Calculated properties

Task: estimate the r2SCAN+rVV10//rev-vdW-DF2 result for the reaction Mo((CH3)3CN)2(N(CH3)2)2* → Mo((CH3)3CN)(N(CH3)2)2* + (CH3)3CN* on Si-terminated tetragonal MoSi2(112) precovered with 3.6 I per nm² (1.65 nm² cell) (remark: the same calculation in rev-vdW-DF2 missed its lab check on clean surfaces' barriers; the surface itself rearranges; the clean surface was searched harder than the layer; it binds differently on the clean surface; the clean surface's value is doubtful).
Answer: energy of the transition state less that on the clean surface, both relative to the gas 0.99 eV

Task: estimate the HSE06 on r2SCAN geometries result for an O atom (neighbours Ga at 1.83 Å (which has 4 O), Zn at 1.91 Å (4 O), Zn at 1.95 Å (4 O); 3.77 Å from the defect) at an O vacancy holding one H (charge -1; as H on metal; the missing O was bonded to 4 Zn; nearest metals Zn at 1.8 Å, Zn at 1.8 Å, Zn at 2.0 Å, Zn at 2.2 Å and Ga at 3.1 Å) in amorphous gallium zinc oxide with an atomic Ga:Zn ratio of 1:2 (remark: such values missed their lab check; a learned potential made the glass; it may ionize in a larger cell; metals trap two of the electrons, and in HSE06 such forms are almost never as stable as charge +1).
Answer: quadrupole coupling C_Q of ¹⁷O 4.40 MHz and field-gradient asymmetry η 0.80

Task: estimate the DFT-HSE06 result for a Si–Si defect pair (Si_Al–Si_Al) in aluminium arsenide (in its lowest form at each charge) (remark: not checked against measurements).
Answer: lowest principal value of the elastic dipole (positive if it expands the crystal) (charge 0) -4.8 eV, middle principal value of the elastic dipole (positive if it expands the crystal) (charge 0) -4.7 eV and highest principal value of the elastic dipole (positive if it expands the crystal) (charge 0) 1.4 eV

Task: estimate the rev-vdW-DF2 result for AlH3(N(CH3)3) adsorbed on Al-terminated θ-CuAl2(001) precovered with 0.5 iPr-amd per nm² (1.83 nm² cell, iPr-amd: N,N'-diisopropylacetamidinate).
Answer: shortest bond from adsorbate Al to surface Cu 2.57 Å, shortest bond from adsorbate Al to surface Al 2.67 Å, shortest bond from adsorbate H to surface Al 1.74 Å, Al-N bond length within the adsorbate 2.12 Å, C-N bond length within the adsorbate 1.48 Å and longest Al-H bond length within the adsorbate 1.82 Å

Q: What does r2SCAN+rVV10 with PBEsol's Born charges and ε∞ give for the Ruddlesden-Popper form of Sr4Hf3O10 ((001) film at +2% biaxial strain, space group P21/c, the ideal Ruddlesden-Popper cell's axes a ≤ b, single domain at 0 K and fixed strain) (remark: not checked against measurements; the Ruddlesden-Popper cell can't hold tilts that may lower it)?
A: The permittivity between fields of ±1 MV/cm (normal to the film) is 17.9, the polarization induced by 1 MV/cm (normal to the film) is 1.50 μC/cm² and the energy density stored at 1 MV/cm (normal to the film) is 0.75 J/cm³.

Task: estimate the DFT-r2SCAN result for V_Si near the Si3N4/Si(111) interface (1.7 Å into the Si from interface 1, at a site bonded to 4 Si, Fermi level at the VBM of Si, against Si) (remark: one site in one model; the defect moves or rebonds away from this site; not checked against measurements).
Answer: formation energy (charge +2) 2.93 eV, formation energy (charge +1) 2.76 eV and formation energy (charge 0) 1.90 eV

Task: estimate the LDA on r2SCAN+rVV10 geometries result for a freestanding Hf0.5Zr0.5O2 membrane with (-111) faces and 6 cation layers, derived from the monoclinic P21/c polymorph (Hf and Zr in alternate planes, with 2 H2O taken up on each face, doped with 2 Gd for Hf and 1 O vacancy per 44 Å² cell, dopants in the middle layers) (remark: not checked against measurements).
Answer: solution energy (taking up bixbyite Gd2O3 and giving off monoclinic HfO2) 0.600 eV per Gd

Task: estimate the DD-r2SCAN result for Ru on Ti's site in rutile TiO2 (space group P42/mnm) (net spin 1 μB at charge +3 and 2 μB at charge +2) (remark: depends on the cell's size; from an extrapolated curve; such values missed their lab check).
Answer: relaxation energy (charge +3, from the geometry of charge +2) 0.67 eV and Huang Rhys factor (charge +3, from the geometry of charge +2) 15

Task: estimate the rev-vdW-DF2 result for solid Sc(C12H24N3)3 (C12H24N3 has SMILES CC(C)N=C([N-]C(C)C)N1CCCCC1) (molecular crystal, space group P-1, 2 formula units per primitive cell, hypothetical packing copied from the Ce analogue) (remark: this method missed its lab check on differences between like compounds; this functional's sublimation energies depend on the pseudopotentials).
Answer: static sublimation energy (no vibrations) 178.4 kJ/mol, sublimation enthalpy at 298 K (estimated as the static energy minus 2RT) 173.4 kJ/mol, energy to separate the crystal into unrelaxed molecules 190.6 kJ/mol and energy change of a free molecule on relaxing from its shape in the crystal -12.2 kJ/mol

Q: What does r2SCAN-D4//ωB97X-D3(BJ) give for the gas-phase oxidative addition Ir(EtCp) + SiHCl3 → IrH(SiCl3)(EtCp) (remark: the same calculation in ωB97M-V missed its lab check on transition metals' reaction enthalpies; strong spin-orbit coupling is left out; an atom bridges the metal and another atom in the product)?
A: The reaction enthalpy at 298 K is -363.2 kJ/mol.

Q: What does DFT-r2SCAN give for an O atom (bonded to 3 Ga; 3.28 Å from the defect) at interstitial H (charge -1; as a hydroxyl; nearest metals Ga at 2.2 Å, Ga at 2.3 Å, In at 2.7 Å, Ga at 3.3 Å and Ga at 3.6 Å) in amorphous indium gallium oxide with an atomic In:Ga ratio of 1:5 (remark: such values missed their lab check; a learned potential made the glass; the structure isn't a minimum in HSE06; it may ionize in a larger cell; metals trap two of the electrons, and in HSE06 such forms are almost never as stable as charge +1)?
A: The quadrupole coupling C_Q of ¹⁷O is 5.67 MHz and the field-gradient asymmetry η is 0.38.

Q: What does RPBE on r2SCAN geometries give for K solute in vanadium(III) nitride (space group #187) (rich limits set by the pure elements or spontaneous vacancies, ignoring other compounds) (remark: the same calculation in r2SCAN missed its lab check; a structure wasn't relaxed in its final electronic state; this route is in doubt)?
A: The equilibrium activation energy of diffusion by V vacancies, from its most stable site (V-rich) is 5.66 eV and the equilibrium activation energy of diffusion by V vacancies, from its most stable site (N-rich) is 3.71 eV.

Q: What does r2SCAN ΔSCF on r2SCAN+rVV10 geometries give for a surface Zn atom (bonded to 3 O, and to O of the adsorbate; 1.2 Å below the adsorbate-free surface's top heavy atom) beside the adsorbed product of the step O-H* + AlMe2(OiPr) → O-AlMe(OiPr)* + CH4 on hydroxylated wurtzite ZnO(0001), with 5.6 bridging OH per nm² (coverage 0.92 per nm²) (remark: its lab check passed, but had no case like this; the slab has an unscreened polarization field; the slab's own field lowers the top's lines by roughly 0.2 eV against the substrate's; the product may have lower forms)?
A: The core-level Zn 2p3/2 binding-energy shift (relative to the substrate's own line) is 0.45 eV and the initial-state part of the Zn 2p3/2 shift (relative to the substrate's own line) is 0.27 eV.

Task: estimate the DFT-HSE06 result for Ta_Hf near the a-HfO2/a-InGaZn4O7 interface (0.8 Å into the amorphous HfO2 from interface 1, at a site bonded to 5 O) (remark: one site in one model).
Answer: net spin moment (charge state +1) 0.00 μB, length of the Ta atom's shortest bond, to O (charge state +1) 1.864 Å and intrinsic atomic orbital (IAO) charge of the Ta atom (charge state +1) 1.83 e

Q: What does HSE06-D3(BJ)//r2SCAN+rVV10 give for the etch step (*C)2Si(OH)2 + H2O(g) → (*C)Si(OH)3 + *CH (H2O breaking the Si-C back bond; once the site has reacted with 1 H2O) on H-terminated 4H-SiC(0001) (one H per surface Si atom) (0.98 nm² cell) (remark: not checked against measurements; on the hexagonally stacked one of this polytype's two terraces)?
A: The adsorption energy before reaction (negative if bound) is -0.39 eV and the reaction energy (from the separated reactants to the product) is -0.43 eV.

Task: estimate the HSE06 on r2SCAN geometries result for 1.3×10²¹ cm⁻³ Tl-doped SiC (polytype 4H, P63mc, Si-site dopant fraction 2.78%) (periodic array of neutral dopants, site beside 4 C (hexagonal), at the undoped r2SCAN lattice, site symmetry 3m, no spin-orbit coupling) (remark: not checked against measurements; another form is close in energy, and other methods may prefer it; one dopant per cell can't show mixed charge states).
Answer: number of free carriers per dopant in the host's bands 0.00

Q: What does DFT-r2SCAN give for an O atom (bonded to 2 In and 2 Ga; 2.39 Å from the defect) at an O vacancy with one H 3.5 Å away (charge -1; as H on metal; the missing O was bonded to 1 In and 2 Ga; the metals nearest to the vacant site are In at 1.5 Å, Ga at 1.7 Å, In at 2.6 Å, Ga at 2.9 Å and Ga at 3.2 Å) in non-crystalline In–Ga–Zn oxide with [In]:[Ga]:[Zn] = 1:2:1 (remark: such values missed their lab check; a learned potential made the glass; metals trap two of the electrons, and in HSE06 such forms are almost never as stable as charge +1)?
A: The quadrupole coupling C_Q of ¹⁷O is 2.95 MHz and the field-gradient asymmetry η is 0.83.

Q: What does r2SCAN+rVV10 give for a shorted capacitor of wurtzite AlN (0001) between RuAl(110) electrodes (8 cation planes thick, CsCl-type RuAl strained to fit the film, abrupt single-domain model, polarized from bottom to top, with one N vacancy in the outermost layer at the bottom interface, one per 83 Å², neutral cell, planes counted from the interface that the polarization points away from) (remark: not checked against measurements; the electrode is strained by up to 6.2%; an electrode reconstructed)?
A: The out-of-plane polar cation-anion offset in cation plane 7 is 0.59 Å and the out-of-plane polar cation-anion offset in cation plane 8 is 0.63 Å.

Q: What does binary-encounter-Bethe (BEB) theory on G0W0 levels//ωB97X-D3(BJ) give for gaseous RhCp(SMe2) (name: (cyclopentadienyl)(dimethyl sulfide)rhodium) (remark: not checked against measurements; a ground state's spin is unsure)?
A: The peak total electron-impact ionization cross section is 32.2 Å² and the electron energy at the peak of the ionization cross section is 68 eV.

Q: What does optB88-vdW//rev-vdW-DF2 give for the reaction OH* → H* + O* on Ru(10-15) precovered with 8.9 O per nm² (1.35 nm² cell) (remark: not checked against measurements; the layer rearranges into a higher form than its reference, and a lower one may exist; the search may have missed a lower arrangement of the layer)?
A: The reaction energy (each species adsorbed separately) is 0.68 eV.

Task: estimate the optB88-vdW//rev-vdW-DF2 result for the reaction Al(CH3)F2* → Al(CH3)F* + F* on Al-terminated Ni2Al3(10-11) (remark: the same calculation in rev-vdW-DF2 missed its lab check).
Answer: activation barrier from the adsorbed reactant 0.53 eV and energy of the transition state relative to the gas-phase reactant -1.90 eV

Q: What does DFT-PBEsol give for polar o-ZrO2 co-doped on the cation sublattice with Y (6.25%) and W (3.12%) (stress-free, one quasi-random Zr29Y2WO64 cell, uniform polarization reversal with the polar and spacer layers swapping roles) (remark: the same calculation in r2SCAN+rVV10 missed its lab check; real films switch at far lower fields)?
A: The intrinsic coercive field from the path's steepest slope (forward) is 8.5 MV/cm and the intrinsic coercive field from the path's steepest slope (backward) is 8.3 MV/cm.

Task: estimate the r2SCAN with semicore states result for an In atom (bonded to 6 O at 2.09 to 2.24 Å) in amorphous indium gallium oxide with an atomic In:Ga ratio of 1:1 (defect-free, quenched sample 5) (remark: such values missed their lab check, which had only other elements; a learned potential made the glass).
Answer: quadrupole coupling C_Q of ¹¹⁵In -181 MHz

Q: What does DFT-HSE06 give for a Si–Si defect pair (Si_Al–Si_Al) in theta-aluminum(III) oxide (charge -1, spin 1/2, on the Al site with 4 O at a mean 1.77 Å and the Al site with 6 O at a mean 1.93 Å, about Cs symmetry, nucleus: O with 1 Si at 1.70 Å and 2 Al at 1.82 to 1.88 Å, 1.7 Å from the atom with the most spin, mean of 2 alike) (remark: this charge is never the stable one)?
A: The net p spin on the atom (in its PAW sphere) is 0.050 electrons.